Computed values

With DD-PBE0 on HSE06 geometries, we obtain for In on Si's site next to Zn on Si's site in diamond cubic Si in Fd-3m (charge 0, spin 1/2, about Cs symmetry, nucleus: Si with 4 Si at 2.35 to 2.36 Å, 3.79 Å from the atom with the most spin, mean of 2 alike) (remark: the cell is far too small for this state; the isotropic part lacks core polarization) an isotropic ²⁹Si hyperfine coupling a of -3.61 MHz and an axial ²⁹Si hyperfine coupling b (A∥ = a + 2b) of -2.87 MHz.